DFT results

r²SCAN with HSE06 band edges run on hexagonal BaHfSi3O9 in P-6c2, #188, erbium incorporated on the barium sublattice (ErBa) finished: PL FWHM (300 K, hole capture, initial charge 0) = 0.63 eV